{"compound": "rutile tin(IV) oxide", "space_group": "P4_2/mnm, #136", "system": "Au at the Sn position (AuSn), net spin moment: 1 μB for charge 0, 2 μB for charge -1", "method": "DFT-HSE06", "remark": "the spin is unsure; such values missed their lab check", "PL FWHM (0 K, hole capture, initial charge -1) [eV]": 0.49}
{"compound": "Fe-doped layered hexagonal GaN (4.17% of cation sites, layers held flat)", "system": "fully relaxed Ga46Fe2N48 supercell, one special quasi-random structure", "method": "DFT-r2SCAN", "remark": "not checked against measurements", "relative energy with respect to the wurtzite phase [meV per formula unit]": 476.1}
{"compound": "surface reaction Si2Cl6(ads) → SiCl2SiCl3(ads) + Cl(ads) on Ni/Si-terminated NiSi(111) initially covered with PF3 at 2.6 per nm²", "system": "simulation cell of 1.16 nm² in the surface plane", "method": "harmonic transition-state theory on RPBE//rev-vdW-DF2", "remark": "the saddle is mainly another motion than the bond's breaking; may be too fast, as any rise to the separated fragments isn't counted", "log10 γ (reaction probability per gas-phase collision with the surface, no blocking by the layer, 300 °C)": -21.2}
{"compound": "gas-phase dissociative electron attachment e⁻ + CoCp(CO)(py) → Co(CO)(py)⁻ + Cp", "system": "py: pyridine", "method": "PBE0-D3(BJ)//ωB97X-D3(BJ)", "remark": "not checked against measurements; a ground state's spin is unsure", "thermochemical threshold at 0 K [eV]": 2.01}
{"compound": "rock salt Al0.67Sc0.33N with Si on 4.17% of the cation sites and C on 4.17% of the anion sites", "system": "stress-free, one quasi-random Al30Sc16Si2C2N46 cell", "method": "r2SCAN+rVV10", "remark": "this method missed its lab check", "relative energy with respect to the wurtzite phase [meV per formula unit]": 157.2}
{"compound": "interstitially dissolved O in the subsurface region of RuAl(110) terminated by Al and Ru", "system": "8 O* per cell, areal density 10.5 nm⁻², weakest-binding one moved to its minimum-energy site 2.15–4.3 Å under the surface, other O* staying adsorbed", "method": "rev-vdW-DF2", "max. host atom displacement (combined effect of all O in the cell) [Å]": 0.51, "host-lattice strain energy per cell due to all O atoms [eV]": 2.05}
{"compound": "reaction AlH3(N(CH3)3)* → AlH2(N(CH3)3)* + H* on Al-terminated θ-CuAl2(001) precovered with 21.9 Cu per nm²", "system": "simulation cell of 1.46 nm² in the surface plane", "method": "optB88-vdW//rev-vdW-DF2", "remark": "the same calculation in rev-vdW-DF2 missed its lab check on clean surfaces' barriers; the surface itself rearranges; the layer rearranges into a lower form than its reference; an adsorbed state may be short-lived; it may split as it lands; the layer has a lower arrangement that the search missed; counts from the reactant's rearranged layer; the layer is metastable", "activation energy (Ea) relative to the adsorbed reactant state [eV]": 0.08}
{"compound": "clean Ta(100) surface", "system": "recoil ejection of Ta from the surface, outermost Ta pushed directly away from the surface along its normal, 9 Ta-Ta bonds holding it, 0.87 nm² cell at 0 K", "method": "r2SCAN+rVV10 on r2SCAN geometries", "remark": "the same calculation in r2SCAN missed its lab check on differences between elements' cohesive energies", "vertical dissociation energy for removing a neutral tantalum atom at fixed geometry [eV]": 9.34}
{"compound": "amorphous Ga-Zn oxide (Ga:Zn = 5:1)", "system": "O atom (bonded to 3 Ga at 1.84 to 1.93 Å) (the higher in coupling of 2 such), defect-free, quenched sample 3", "method": "DFT-r2SCAN", "remark": "such values missed their lab check; a learned potential made the glass", "¹⁷O quadrupolar coupling constant C_Q [MHz]": 6.00, "EFG asymmetry parameter η": 0.17}
{"compound": "quartz (silicon(IV) oxide)", "space_group": "P3_221, #154", "system": "Hf–Cu complex (Hf(Si)–Cu(i)), charge +2, spin 1/2, about C1 symmetry, nucleus: Cu with 4 O at 1.89 to 2.24 Å, part of the defect and with the most spin", "method": "DFT-HSE06", "remark": "not checked against measurements", "nuclear quadrupole coupling constant e²qQ/h of ⁶³Cu [MHz]": -78.7, "EFG asymmetry parameter η": 0.88}
{"compound": "theta-aluminum(III) oxide", "system": "Hf–H complex (Hf(Al)–H(i)), charge -1, Cs symmetry, local vibrational mode: the 2nd highest of 3", "method": "DFT-r2SCAN", "ω_harm [cm^-1]": 1490, "harmonic frequency calculated in the 100-atom host supercell with one k-point [cm^-1]": 1482, "harmonic vibrational frequency of the deuterated defect (H → D) [cm^-1]": 1082}
{"compound": "nitrogen on the oxygen site near the interface of a-HfO2 on a-InGa3Zn2O8", "system": "at a depth of 2.3 Å in amorphous InGa3Zn2O8 from interface 1, with 2 Ga and 1 In nearest neighbors", "method": "DFT-r2SCAN", "remark": "one site in one model; the glass itself may hold the carrier; includes a wider rearrangement of the stack; not converged with the cell's size; its depth differs with its charge; the same calculation in HSE06 missed its lab check", "+5/+4 CTL referenced to the VBM of amorphous InGa3Zn2O8 [eV]": 0.19, "+4/+1 CTL referenced to the VBM of amorphous InGa3Zn2O8 [eV]": 1.35}